With transition-state theory on rev-vdW-DF2//r²SCAN+rVV10, we obtain for the reaction RuO4 → RuO3* + O* at a full inhibitor layer of C6H6 (bound by C6H6 → C6H6*; 2.5 per nm²) on bare Ru(0001) (1.57 nm² cell, gas at 10 Pa) (remark: not checked against measurements; an upper limit; the inhibitors move aside, over an unknown barrier; with estimated vibrations) a base-10 logarithm of the reactive sticking coefficient, 250 °C of 0.0.
Calculations on C on O's site next to Si on Hf's site in monoclinic HfO2 (P21/c) (charge -2, at a 4-fold site of O, C1 symmetry, local vibrational mode: the 2nd highest of 2, shared by the defect's Si and C) with HSE06 at r²SCAN's lattice (remark: its lab check passed, but had no case like this; may lie within the host's longitudinal optical band) yield a vibrational frequency in the harmonic approximation of 857 cm⁻¹.
With HSE06-D3(BJ)//r²SCAN+rVV10, we obtain for the reaction [C11H19O2]* + Mo(CO)6 → [C11H19O2]Mo(CO)5* + CO at a full inhibitor layer of 2,2,6,6-tetramethyl-3,5-heptanedione (enol) (bound by Hthd + OH* → C11H19O2* + H2O; 1.4 per nm²) on amorphous SiO2 film surface with an areal OH density of 4.1/nm² (supercell area of 1.45 nm²) (remark: not checked against measurements; an unconfirmed saddle; one patch of a glass that a learned potential made; the reference layer relaxed to a lower form; the slab has a lower form) an apparent activation energy relative to the separated reactants of 1.52 eV and an activation barrier relative to the adsorbed state of 2.11 eV.
With transition-state theory on rev-vdW-DF2//r²SCAN+rVV10, we obtain for Mo(CO)6 adsorbed on a full inhibitor layer of methanesulfonic acid (bound by MeSO3H + NH2* → CH3SO3* + NH3; 3.4 per nm²) on amorphous Si3N4 with surface densities of 4.3 NH2 and 4.3 NH per nm² (supercell area of 1.16 nm²) (remark: not checked against measurements; one patch of a glass that a learned potential made; the slab has a lower form; with estimated vibrations) an Arrhenius activation energy of molecular desorption at 250 °C of 0.41 eV, a log10 of the molecular desorption rate constant in s⁻¹ at 150 °C of 11.5, a log10 of the molecular desorption rate constant in s⁻¹ at 250 °C of 12.5 and a log10 of the molecular desorption rate constant in s⁻¹ at 350 °C of 13.1.
Calculations on the reaction [C4H9S]* + Hf(NO3)4 → NO3* + [C4H9S]Hf(NO3)3 at a full inhibitor layer of butanethiol (bound by BuSH → C4H9S* + ½ H2; 6.1 per nm²) on clean Cu(111) (supercell area of 1.48 nm²) with r²SCAN+rVV10 (remark: not checked against measurements; a surface atom is drawn up, over an unknown barrier; an inhibitor lifts off the surface, over an unknown barrier; includes a rearrangement of the surface; the top may be a constrained point on the way into the layer) yield an apparent activation energy relative to the separated reactants of 2.42 eV.
Calculations on SiBr4 adsorbed on clean Si(100)-(2×2), primitive cell, buckled dimers (molecularly adsorbed at 0.85 per nm²) with r²SCAN+rVV10 (remark: this method missed its lab check; at best metastable, as a reacted form is lower in r2SCAN+rVV10) yield an electronic adsorption energy ΔE_ads, exothermic negative of -0.54 eV.
With r²SCAN+rVV10, we obtain for Y-doped wurtzite Al0.75Sc0.25N with Y on 16.7% of cation sites ((0001) film, +3% epitaxial strain, one Al28Sc12Y8N48 SQS supercell) (remark: not checked against measurements) a clamped static relative permittivity perpendicular to the c axis of 10.94 and an ε∥(0) for E ∥ c at fixed strain of 17.16.
Calculations on the reaction SiH(NiPr2)(g) + e⁻ → SiH⁻(g) + NiPr2(g) with PBE0-D3(BJ)//ωB97X-D3(BJ) (remark: not checked against measurements) yield a thermochemical threshold at 0 K of 2.55 eV.
Calculations on an O atom (bonded to 2 In, 1 Ga and 1 Zn; 3.42 Å from the defect) at interstitial H (charge -1; as H on metal; nearest metals In at 1.8 Å, In at 1.9 Å, Ga at 3.1 Å, Ga at 3.2 Å and Zn at 3.4 Å) in a-InGaZnO4 with HSE06 on r²SCAN geometries (remark: such values missed their lab check; a learned potential made the glass; usually not the lowest form at this charge; includes a lasting rearrangement of the glass) yield a NQCC C_Q for ¹⁷O of -3.23 MHz.
With ωB97M-V/SMD//B3LYP-D4, we obtain for the aqueous cleavage of the B-N bond of B(NH2)(OH)-NHB(NH2)2 (a cluster model of boron nitride) by acid hydrolysis with H3O⁺ (associative pathway, 3 additional explicit waters, etchant concentration 1 mol/L) (remark: this method missed its lab check; the change with temperature is unreliable; probably overstates the barrier, as another protonated group would leave first) a ΔG‡ at 80 °C (maximum rise in G from the reactants or any prior minimum) of 47.3 kJ/mol, a log10(k_Eyring/s⁻¹) per bond at 80 °C with 1 mol/L etchant of 5.9, a ΔG‡ at 160 °C (maximum rise in G from the reactants or any prior minimum) of 49.7 kJ/mol and a log10(k_Eyring/s⁻¹) per bond at 160 °C with 1 mol/L etchant of 7.0.
With r²SCAN + SOC, we obtain for lutetium gold germanide (LuAuGe) (P6_3mc) (structure optimized with r2SCAN) an a-axis ρ₀λ figure of merit in the constant-mean-free-path approximation of 114 ×10⁻¹⁶ Ω m², a (ρ₀λ)_c, constant mean free path of 210 ×10⁻¹⁶ Ω m² and a ρλ product (constant mean free path, from the direction-averaged conductivity) of 135 ×10⁻¹⁶ Ω m².
Calculations on the reaction NH3(g) → N(surface) + 3/2 H2(g) on N adsorbed on clean Al(110), coverage 6.7 nm⁻² (cell area 0.90 nm²) with RPBE//r²SCAN+rVV10 (remark: r2SCAN+rVV10 missed its lab check; a rebuilt layer, which a real surface needn't reach) yield a mean reaction energy between zero coverage and this coverage of -0.37 eV.
With optB88-vdW//rev-vdW-DF2, we obtain for SiCl3I adsorbed on Si-terminated C54-TiSi2(111) (remark: the same calculation in rev-vdW-DF2 missed its lab check) an adsorbate binding energy (negative = attractive) of -0.58 eV and a formation energy ΔEf with respect to gaseous HCl, SiH4, HI and H2 of -3.67 eV.
With HSE06 (partly with r²SCAN force constants) + T-matrix and Boltzmann transport, we obtain for a Br_O center in alpha-alumina (+1 charge state, 1 × 10²⁰ defects per cm³, excluding scattering by free carriers, isotropic average) (remark: the same calculation in r2SCAN missed its lab check on dopants that give free carriers; the defect's scattering is probably a little low) a κph at 300 K for a 20 nm phonon-boundary scattering length of 10.4 W/(m K), a κph at 300 K for a 100 nm phonon-boundary scattering length of 15.8 W/(m K) and a κph at 300 K for a 1000 nm phonon-boundary scattering length of 22.7 W/(m K).
With PBEsol ΔSCF on r²SCAN+rVV10 geometries, we obtain for a surface Ni atom (bonded to H and 4 Si, and to Si of the adsorbate; 0.1 Å below the adsorbate-free surface's top heavy atom) beside reacted SiH2 (split into SiH (on Ni and Si) and H (on Ni)) on bare NiSi(010), in the setting Pnma, whose b is the shortest axis (coverage 0.89 per nm²) (remark: its lab check passed, but had no case like this; the thin slab distorts; the surface is metastable, as it has a lower form; other products may be lower) a XPS chemical shift of Ni 2p3/2 from the substrate component of -0.67 eV.
Calculations on HfO2 in the monoclinic P21/c phase with cation-site fractions of 6.25% Gd and 6.25% Sc and a compensating O-site vacancy fraction of 3.12% (fully relaxed, single Hf28Gd2Sc2O62 SQS) with DFT (PBEsol) yield a ⟨ε^S⟩, static relative permittivity of 18.0, a lowest principal low-frequency permittivity at constant strain, electronic plus ionic of 15.5, an intermediate principal static dielectric constant (strain-clamped) of 18.4 and a maximum principal static dielectric constant, strain-clamped of 20.1.
With harmonic transition-state theory on rev-vdW-DF2, we obtain for the elementary step CHCHCHC* → CHCHCC* + H* at the Al/Ir-terminated (110) surface of IrAl (remark: this method missed its lab check on barriers) a log10 of the forward rate coefficient in s⁻¹ at 200 °C of 1.5, a log10 of the forward rate coefficient in s⁻¹ at 300 °C of 3.5, a log10 of the forward rate coefficient in s⁻¹ at 400 °C of 5.0 and a log10 of the reverse rate constant in s⁻¹ at 300 °C, per site at unit coverages of 2.0.
With LAK on r²SCAN geometries, we obtain for an In atom (neighbours O at 2.01, 2.04, 2.12, 2.23 and 2.31 Å; nearest metal In at 3.27 Å; 2.28 Å from the defect) at an O vacancy (charge +1; the missing O was bonded to 3 In; nearest metals In at 2.0 Å, In at 2.1 Å, In at 2.3 Å, In at 3.3 Å and Ga at 3.6 Å) in amorphous In-Ga-Zn oxide (In:Ga:Zn = 3:1:1) (remark: not checked against measurements; a learned potential made the glass; it may ionize in a larger cell; the isotropic part lacks core polarization; this form is never the stable one in HSE06) an isotropic hyperfine parameter a for In-115 of 126 MHz, a principal ¹¹⁵In hyperfine coupling constant of least magnitude of 120 MHz, an intermediate-magnitude principal value of the ¹¹⁵In hyperfine tensor of 122 MHz and a largest-magnitude principal value of the ¹¹⁵In hyperfine tensor of 135 MHz.
Calculations on MoO2F on Mo(111) with rev-vdW-DF2 (remark: this method missed its lab check) yield an adsorbate binding energy (negative = attractive) of -6.67 eV and an energy of formation from Mo(s), HF(g), H2O(g) and H2(g) of -4.81 eV.
Calculations on the gas-phase reaction Mo(NtBu)2(StBu)2 + SiH4 → Mo(NtBu)2H(StBu) + SiH3(StBu) with transition-state theory on r²SCAN-D4//PBE0-D3(BJ) (remark: not checked against measurements) yield a base-10 logarithm of the per-molecule reaction rate in s⁻¹ at 200 °C and p(co-reactant) = 100 Pa of -7.9, a base-10 logarithm of the per-molecule reaction rate in s⁻¹ at 300 °C and p(co-reactant) = 100 Pa of -6.2 and a base-10 logarithm of the per-molecule reaction rate in s⁻¹ at 400 °C and p(co-reactant) = 100 Pa of -4.9.
With HSE06 hybrid DFT, we obtain for an O vacancy near the interface of Si4O5N2 on Si(001) (0.3 Å into the amorphous Si4O5N2 from interface 1, total charge 0, reaction: Si-Si + HF → Si-F + H-Si) (remark: one path at one site in one model; not checked against measurements) a ΔETS vs. neutral site + HF(g) of 1.39 eV and a final-state energy, EFS, with the bare neutral site and HF in the gas phase as the energy zero of -1.38 eV.
Calculations on Y,Sc-codoped polar orthorhombic (Pca2_1) HfO2 with Y on 6.25% and Sc on 6.25% of the cation sites and compensating vacancies on 3.12% of the O sites (fully relaxed, single Hf28Y2Sc2O62 SQS) with HSE06 hybrid DFT (remark: not checked against measurements) yield a bulk modulus K (VRH) of 210 GPa and a GH of 101 GPa.
With r2SCAN meta-GGA, we obtain for a nearest-neighbor Al_In–C_O pair in bixbyite indium oxide (charge +4, C1 symmetry, local vibrational mode: the 4th highest of 7 found about its light atoms) (remark: further local modes may be missing) a fractional contribution of the defect's aluminum atom to the kinetic energy of the mode of 0.40, a mode kinetic energy fraction on O at 1.77 Å from the defect Al atom (higher value of 2 such neighbors) of 0.26, a fraction of the mode's kinetic energy on an O atom 1.77 Å from the defect's Al (smaller fraction of 2 such atoms) of 0.23, a fraction of the mode's kinetic energy on one O atom 1.75 Å from the defect Al atom of 0.06 and an angle of the mode eigenvector to a ⟨110⟩ axis at the defect's aluminum atom of 10 degrees.
With HSE06 on r²SCAN+rVV10 geometries, we obtain for rock salt Al0.67Sc0.33N with Ca on 4.17% of the cation sites and Si on 4.17% of the cation sites (stress-free, one quasi-random Al28Sc16Si2Ca2N48 cell) (remark: not checked against measurements) a valence band offset relative to the wurtzite phase (anion-aligned) of 1.08 eV and a conduction band minimum relative to that of the wurtzite phase, anion-aligned of -0.81 eV.